Computed values

PET-MAD-S 1.6 (machine-learned potential) predicts that rhombohedral C4 Nb1 Ta2 V1 (R-3m) has a softest optical mode frequency at q = 0 (negative if unstable) of 83.01 cm^-1.
PBEsol gives tetragonal Cu2 Hf1 Sc3 (P4/mmm) a softest optical mode frequency at q = 0 (negative if unstable) of 80.78 cm^-1.
PBEsol gives Na2LiPSe4 (I-4) a softest optical mode frequency at q = 0 (negative if unstable) of 34.84 cm^-1.
LDA predicts that Zr4S7Se (Cm) has a softest optical mode frequency at q = 0 (negative if unstable) of 72.91 cm^-1.
PBEsol gives tetragonal Ag1 Al4 Cu2 (I4mm) a softest optical mode frequency at q = 0 (negative if unstable) of -25.18 cm^-1.
PBEsol gives rhombohedral Ag1 W6 (R-3) a softest optical mode frequency at q = 0 (negative if unstable) of -28.04 cm^-1.
PBEsol predicts that tetragonal Mo2 Ta3 (I4/mmm) has a softest optical mode frequency at q = 0 (negative if unstable) of 70.89 cm^-1.
optB88-vdW gives trigonal Se3 Sn2 (P-3m1) a softest optical mode frequency at q = 0 (negative if unstable) of 35.40 cm^-1.
SevenNet-0 (machine-learned potential) predicts that tetragonal Cu2 Ga1 La1 Sn1 (P4/nmm) has a softest optical mode frequency at q = 0 (negative if unstable) of -35.40 cm^-1.
MACE-MPA-0 (machine-learned potential) gives rhombohedral Fe6 Ge4 Mg1 (R-3m) a softest optical mode frequency at q = 0 (negative if unstable) of 62.46 cm^-1.
PBEsol gives monoclinic Ag1 Ba2 In2 (C2/m) a softest optical mode frequency at q = 0 (negative if unstable) of 38.62 cm^-1.
PET-MAD-S 1.6 (machine-learned potential) gives rhombohedral Au1 Cu1 Sn2 (R-3) a softest optical mode frequency at q = 0 (negative if unstable) of 47.69 cm^-1.
MACE-MPA-0 (machine-learned potential) gives rhombohedral O6 Pb3 Sn1 (R-3) a softest optical mode frequency at q = 0 (negative if unstable) of 58.02 cm^-1.
PBEsol predicts that tetragonal Mg4 Sc1 Se5 (I4/mmm) has a softest optical mode frequency at q = 0 (negative if unstable) of 53.50 cm^-1.
PET-OMat-S (machine-learned potential) predicts that tetragonal Pd2 Ta1 Zn1 (P4/mmm) has a softest optical mode frequency at q = 0 (negative if unstable) of 103.8 cm^-1.
PBEsol predicts that Au2Ag2SnBi (I4mm) has a softest optical mode frequency at q = 0 (negative if unstable) of 45.38 cm^-1.
PBEsol predicts that orthorhombic Ag1 La6 Mg5 (Cmmm) has a softest optical mode frequency at q = 0 (negative if unstable) of 26.61 cm^-1.
PBEsol predicts that trigonal Au1 Ni1 Sb1 Sn1 (P3m1) has a softest optical mode frequency at q = 0 (negative if unstable) of 78.15 cm^-1.
r2SCAN gives tetragonal Co1 Cu3 Sc4 (P4/mmm) a softest optical mode frequency at q = 0 (negative if unstable) of 79.82 cm^-1.
PET-OMat-S (machine-learned potential) predicts that tetragonal Al3 Ni2 Ru3 Ti2 (P4mm) has a softest optical mode frequency at q = 0 (negative if unstable) of 72.62 cm^-1.
PBEsol predicts that Sc2InAlN4 (P4/mmm) has a softest optical mode frequency at q = 0 (negative if unstable) of -48.20 cm^-1.
MACE-MPA-0 (machine-learned potential) gives BaSrCl4 (R-3m) a softest optical mode frequency at q = 0 (negative if unstable) of 54.83 cm^-1.
EAM (force field) gives CoAgAl2 (P-3m1) (remark: doubtful: it relaxed to a cell whose proportions differ from the given one's by over 8%) a softest optical mode frequency at q = 0 (negative if unstable) of 57.67 cm^-1.
PBEsol gives rhombohedral ordered Hg0.8Zn0.2Se0.4Te0.6 (R3m) a softest optical mode frequency at q = 0 (negative if unstable) of 16.87 cm^-1.
PET-OMAD-S (machine-learned potential) gives orthorhombic Mo1 Ta6 W5 (Immm) a softest optical mode frequency at q = 0 (negative if unstable) of 101.1 cm^-1.
PET-OMat-S (machine-learned potential) predicts that rhombohedral ordered Ga0.6Al0.4P0.4Sb0.6 (R3m) has a softest optical mode frequency at q = 0 (negative if unstable) of 34.84 cm^-1.
MACE-MPA-0 (machine-learned potential) gives rhombohedral ordered Ga0.8Al0.2P0.6As0.4 (R3m) a softest optical mode frequency at q = 0 (negative if unstable) of 47.96 cm^-1.
PBEsol predicts that orthorhombic O5 Pb1 Ti2 (Pmmn) has a softest optical mode frequency at q = 0 (negative if unstable) of 37.90 cm^-1.
MEAM (force field) gives Ti5V7 (P-3m1) a softest optical mode frequency at q = 0 (negative if unstable) of 108.9 cm^-1.
PBEsol predicts that orthorhombic Ge3 Hf1 Pd3 Sc2 (Amm2) has a softest optical mode frequency at q = 0 (negative if unstable) of 62.35 cm^-1.
PBEsol gives monoclinic Al3 Ru5 Ti2 (P2/m) a softest optical mode frequency at q = 0 (negative if unstable) of 136.0 cm^-1.
MACE-MPA-0 (machine-learned potential) predicts that orthorhombic Au1 In1 La3 Mg2 Pt2 (Amm2) has a softest optical mode frequency at q = 0 (negative if unstable) of 57.36 cm^-1.